First-principles data

1. α-cristobalite SiO2(101) with a single-silanol density of 4.9 nm⁻², band of the twist of CH2 bonded to C and N (mixed with the wag of CH2 bonded to two C; the higher in wavenumber of 2 such; one mode per cell) at the reacting site after the step O-H* + SiMe3(NC4H8) → O-SiMe2(NC4H8)* + CH4, A_cell = 1.6 nm²: GGA-PBEsol (remark: such values missed their lab check in r2SCAN+rVV10; the product may have lower forms) harmonic normal-mode frequency 1275 cm-1
2. Al(N(CH3)2)3Cl(ads) on Ni2Al3(10-11) (Al termination): RPBE//rev-vdW-DF2 (remark: the same calculation in rev-vdW-DF2 missed its lab check) formation energy referenced to solid Al and gas-phase CH4, NH3, HCl and H2 3.95 eV
3. h-BN-like ZnS with 4.17% Mg substitution on the cation sublattice, layers constrained to be planar, cell and ions relaxed to zero stress, single Zn46Mg2S48 SQS cell: GGA-PBEsol (remark: not checked against measurements) a-axis lattice parameter 3.956 Å, c-axis lattice parameter 5.685 Å
4. In-Ga-Zn oxide (amorphous, 2:3:1 metal atomic ratio), O atom (bonded to 1 In and 3 Ga; 2.93 Å from the defect) at interstitial H (charge -1; as H on metal; nearest metals Ga at 1.7 Å, In at 2.2 Å, Ga at 2.8 Å, Zn at 2.9 Å and In at 3.0 Å): r²SCAN (remark: such values missed their lab check; a learned potential made the glass; usually not the lowest form at this charge; includes a lasting rearrangement of the glass) ¹⁷O quadrupole coupling constant (C_Q) -2.65 MHz, electric field gradient asymmetry parameter 0.23
5. excess Ti atom dissolved in fluorosilicate glass (SiOF) at 7% F, ensemble mean over amorphous models, lowest-energy site in each: r²SCAN (remark: not checked against measurements; the glass is a bond-switching model) (+3/+2) defect level above the top of the valence band 0.21 eV, (+2/+1) defect level above the top of the valence band 3.08 eV, (+1/0) defect level above the top of the valence band 4.17 eV
6. the reaction Ru(dmbd)(CO)3* → Ru(CH3C(CH2)C(CH2)CH2)(CO)3* + H* on Al-terminated RuAl(100) precovered with 4.3 C2H5 per nm², 1.61 nm² cell, dmbd: 2,3-dimethylbutadiene: RPBE//rev-vdW-DF2 TS energy vs. gas-phase reactant 4.18 eV
7. Ir in Fm-3m, No. 225, cleavage along a (111) plane doped with Mn at Ir sites, manganese sheet concentration 3.91/nm², equivalent to 1 in every 4 primitive planar cells, neutral supercell, split at an interlayer distance of 2.22 Å: r²SCAN (remark: not checked against measurements) rigid ΔW_sep per Mn atom (doped minus pure crystal) -0.04 eV, peak tensile stress in unrelaxed cleavage 40.4 GPa, relative change in maximum cleavage stress compared with the pristine crystal -4.8 %
8. Nb-on-Hf substitutional defect near the amorphous HfO2/amorphous SiO2 heterointerface, 0.2 Å deep in the a-HfO2 layer measured from interface 2, bonded to 7 O: HSE (remark: one site in one model; this method missed its lab check) Et − Ev (+1/0), a-HfO2 3.12 eV, (+1/0) charge transition level below the CBM of amorphous HfO2 2.44 eV, Et − Ev (+1/0), a-SiO2 3.58 eV, (+1/0) charge transition level below the CBM of amorphous SiO2 3.89 eV
9. corundum (Al2O3), complex of a C-on-O substitution and a F-on-O substitution, energetically preferred configuration in each charge state: DD-r2SCAN (remark: the pair may not be bound; the supercell may bias an open shell's anisotropy; not checked against measurements) lowest eigenvalue of the elastic dipole tensor in charge state +2, with the Fermi level at the VBM (positive for lattice expansion) 5.2 eV, intermediate principal value of the elastic dipole tensor (positive = expansive) for charge state +2, Fermi level at the VBM 9.1 eV, largest principal value of the elastic dipole tensor in charge state +2 with the Fermi level at the VBM (positive for lattice expansion) 25.1 eV
10. a-InGaO (In:Ga = 3:1), O atom (bonded to 4 In; 2.83 Å from the defect) at an O vacancy (charge 0; the missing O was bonded to 3 In and 1 Ga; nearest metals In at 1.8 Å, In at 2.0 Å, Ga at 2.1 Å, In at 2.7 Å and Ga at 3.7 Å): LAK on r2SCAN geometries (remark: such values missed their lab check; a learned potential made the glass; it may ionize in a larger cell) ¹⁷O quadrupole coupling constant (C_Q) 2.61 MHz
11. the reaction HI* → H* + I* on Si-terminated CoSi2(111) precovered with 7.2 I per nm², 1.12 nm² cell: rev-vdW-DF2 (remark: this method missed its lab check on clean surfaces' barriers) activation barrier relative to the adsorbed reactant 0.09 eV, Ea,rev (from separately adsorbed products) 0.63 eV, TS energy vs. gas-phase reactant -0.32 eV
12. the reaction Ti(HN(CH3)2)(N(CH3)2)(NH2)(Cp)* → Ti(N(CH3)2)(NH2)(Cp)* + HN(CH3)2* on N/Ti-terminated TiN(100): harmonic transition-state theory on r2SCAN+rVV10//rev-vdW-DF2 (remark: the same calculation in rev-vdW-DF2 missed its lab check on barriers) decadic logarithm of the forward rate coefficient in s⁻¹ at 200 °C 9.8, decadic logarithm of the forward rate coefficient in s⁻¹ at 300 °C 10.3, decadic logarithm of the forward rate coefficient in s⁻¹ at 400 °C 10.7, log10 of the reverse rate constant in s⁻¹ at 300 °C, per site at unit coverages -2.8